Calculated properties

* a-GaZnO (Ga:Zn = 1:5), Zn atom (bonded to 4 O; 3.91 Å from the defect) at interstitial H (charge +1; as a hydroxyl; nearest metals Zn at 2.3 Å, Zn at 2.4 Å, Zn at 2.4 Å, Ga at 2.6 Å and Zn at 3.1 Å): r²SCAN (remark: not checked against measurements; a learned potential made the glass; includes a lasting rearrangement of the glass; without the cell's charged background, about 0.2 eV higher per unit of positive charge; with the core hole its sign may differ) initial-state Zn 1s core-level binding energy shift relative to the Zn average in the defect-free film 0.52 eV, initial-state Zn 1s core-level shift (CLS) from the same atom's binding energy in the pristine structure 0.05 eV
* a-GaZnO (Ga:Zn = 1:2), Zn atom (bonded to 4 O; 3.60 Å from the defect) at an O vacancy (charge +2; the missing O was bonded to 2 Ga and 1 Zn; nearest metals Zn at 2.8 Å, Ga at 2.9 Å, Ga at 3.0 Å, Zn at 3.0 Å and Ga at 3.3 Å): r²SCAN (remark: not checked against measurements; a learned potential made the glass; includes a lasting rearrangement of the glass; without the cell's charged background, about 0.2 eV higher per unit of positive charge; with the core hole its sign may differ) initial-state Zn 1s core-level binding energy shift relative to the Zn average in the defect-free film 0.77 eV, initial-state Zn 1s core-level shift (CLS) from the same atom's binding energy in the pristine structure 0.34 eV
* amorphous InGaZnO4 (cooled at 3 K/ps), Zn atom (bonded to 5 O; 3.71 Å from the defect) at an O vacancy (charge +2; the missing O was bonded to 2 In, 1 Ga and 1 Zn; nearest metals Zn at 2.3 Å, Ga at 2.3 Å, In at 2.4 Å, In at 2.4 Å and Zn at 3.7 Å): r²SCAN (remark: not checked against measurements; a learned potential made the glass; without the cell's charged background, about 0.2 eV higher per unit of positive charge; with the core hole its sign may differ) initial-state Zn 1s core-level binding energy shift relative to the Zn average in the defect-free film -0.31 eV, initial-state Zn 1s core-level shift (CLS) from the same atom's binding energy in the pristine structure 0.23 eV
* non-crystalline In–Ga–Zn oxide with [In]:[Ga]:[Zn] = 3:1:2, Zn atom (bonded to 5 O; 3.90 Å from the defect) at an O vacancy (charge 0; the missing O was bonded to 3 In and 1 Ga; nearest metals In at 1.5 Å, Ga at 1.8 Å, In at 2.3 Å, In at 2.4 Å and Zn at 3.0 Å): r²SCAN (remark: not checked against measurements; a learned potential made the glass; it may ionize in a larger cell; with the core hole its sign may differ) initial-state Zn 1s core-level binding energy shift relative to the Zn average in the defect-free film -0.11 eV, initial-state Zn 1s core-level shift (CLS) from the same atom's binding energy in the pristine structure 0.03 eV
* amorphous In-Zn oxide (In:Zn = 1:5), Zn atom (bonded to 4 O; 3.85 Å from the defect) (the higher in shift of 2 such) at two interstitial H from a split H2 (charge 0; as one H on metal and a hydroxyl; the metals nearest to either H are Zn at 1.6 Å, Zn at 2.4 Å, Zn at 2.5 Å, In at 2.6 Å and In at 2.7 Å): r²SCAN (remark: not checked against measurements; a learned potential made the glass; includes a lasting rearrangement of the glass; with the core hole its sign may differ) initial-state Zn 1s core-level binding energy shift relative to the Zn average in the defect-free film 0.42 eV, initial-state Zn 1s core-level shift (CLS) from the same atom's binding energy in the pristine structure 0.19 eV
* amorphous In-Zn oxide (In:Zn = 1:2), Zn atom (neighbours O at 1.95, 1.96, 1.99 and 1.99 Å; nearest metal Zn at 2.91 Å), defect-free, quenched sample 7: r²SCAN (remark: not checked against measurements; a learned potential made the glass) initial-state Zn 1s core-level binding energy shift relative to the Zn average in the defect-free film -0.20 eV
* a-GaZnO (Ga:Zn = 2:1), Zn atom (bonded to 4 O; 1.76 Å from the defect) at an O vacancy (charge +2; the missing O was bonded to 2 Ga and 1 Zn; nearest metals Zn at 1.8 Å, Ga at 2.1 Å, Ga at 2.6 Å, Zn at 3.0 Å and Ga at 3.3 Å): r²SCAN (remark: not checked against measurements; a learned potential made the glass; without the cell's charged background, about 0.2 eV higher per unit of positive charge; with the core hole its sign may differ) initial-state Zn 1s core-level binding energy shift relative to the Zn average in the defect-free film 0.34 eV, initial-state Zn 1s core-level shift (CLS) from the same atom's binding energy in the pristine structure 0.26 eV